Ag6Y5Ca (Cmmm, No. 65), (132) facet by DFT (r2SCAN) => E_surf 1.01 J/m²
MgY2O (R-3m, No. 166), (0001) facet by DFT (r2SCAN) => E_surf 0.97 J/m²
S8O (Pca21, No. 29), (101) facet by r2SCAN+rVV10 => E_surf 0.17 J/m²
Sb3AsS6 (Pmc21, No. 26), (012) facet by r2SCAN+rVV10 => E_surf 0.29 J/m²
TiAsTe (Immm, No. 71), (010) facet by DFT (r2SCAN) => E_surf 0.49 J/m²
Ti3Se3S (P63/m), (10-11) surface by DFT (r2SCAN) => E_surf 0.78 J/m²
CaCu5 (P6/mmm), (20-21) surface by DFT (r2SCAN) => E_surf 1.34 J/m²
EuSr3O4 (Cmmm, No. 65), (201) facet by r2SCAN+rVV10 => E_surf 0.71 J/m²
scheelite-type ZnSrF4, (112) facet by DFT (r2SCAN) => E_surf 0.57 J/m²
Co (Im-3m, No. 229), (321) facet by RPBE => E_surf 2.01 J/m² [expt.: Co (Fm-3m): mean surface energy 2.282 J/m² (high temperature, near melting point)]
Ga3CuAs2Se2 (P-4m2, No. 115), (001) facet by DFT (r2SCAN) => E_surf 0.34 J/m²
SnZnCuAgTe4 (I-4, No. 82), (102) facet by DFT (r2SCAN) => E_surf 0.35 J/m²
KTlGeTe5 (I4/mcm), (100) surface by r2SCAN+rVV10 => E_surf 0.26 J/m²
CrMo24W7 (Fm-3m, No. 225), (210) facet, no spin by DFT (r2SCAN) => E_surf 3.51 J/m²
Cu3Li (I4/mmm, No. 139), (100) facet by DFT (r2SCAN) => E_surf 1.29 J/m²
Ti5Os (Cmmm), (100) surface by DFT (r2SCAN) => E_surf 2.20 J/m²
GdNa3I2Br4 (C2, No. 5), (110) facet by DFT (r2SCAN) => E_surf 0.15 J/m²
VTa2Se2S4 (C2/m, No. 12), (001) facet by r2SCAN+rVV10 => E_surf 0.19 J/m²
L10 PtCo (P4/mmm, No. 123), (201) facet by r2SCAN+rVV10 => E_surf 2.45 J/m²
FeCu2GeSe4 (I-42m, No. 121), (112) facet by DFT (r2SCAN) (remark: may be polar) => E_surf 0.45 J/m²
colquiriite-type GaCaLiF6, (10-12) facet by DFT (r2SCAN) => E_surf 0.66 J/m²
InHf3N2 (P63/mmc), (10-10) surface by DFT (r2SCAN) => E_surf 1.67 J/m²
InVRu2 (Fm-3m, No. 225), (331) facet by DFT (r2SCAN) => E_surf 2.30 J/m²
Au5Sr7 (C2/m, No. 12), (001) facet by DFT (r2SCAN) => E_surf 0.33 J/m²
BaPd3Ag2 (Cmmm), (201) surface by DFT (r2SCAN) => E_surf 1.03 J/m²
Zn2Zr13 (P-1, No. 2), (032) facet by DFT (r2SCAN) => E_surf 1.68 J/m²
Sb4TeS2 (R-3m), (01-15) surface by r2SCAN+D4 (remark: perhaps lowered by a distortion) => E_surf 0.31 J/m²
Ca2Pt3Sn5 (Pnma), (001) surface by DFT (r2SCAN) => E_surf 0.80 J/m²
chalcopyrite MgSiAs2, (102) facet by DFT (r2SCAN) => E_surf 0.75 J/m²
V4Ta11 (P42/mnm, No. 136), (211) facet by DFT (r2SCAN) => E_surf 2.87 J/m²
Cd2Cu2Ba2S5 (C2/m, No. 12), (310) facet by DFT (r2SCAN) => E_surf 0.46 J/m²
Bi2Pt3S2 (I213, No. 199), (100) facet by DFT (r2SCAN) => E_surf 0.65 J/m²